DFT results

According to PW91, the (010) surface plane of TiVSi4 in Amm2 (d_slab = 5.2 Å) has a work function of 4.5 eV.
According to r2SCAN+SOC, the (110) surface plane of HfTi3 in P4/mmm (d_slab = 8.5 Å) has a work function of 4.0 eV.
At the DFT-LDA level, the (11-20) surface plane of TiSi3C4 in P3m1 (d_slab = 4.7 Å) shows a work function of 4.8 eV.
According to GGA-PBE, the (001) surface of HfZr2CN2 in Immm (19.6 Å film) has a work function of 2.4 eV.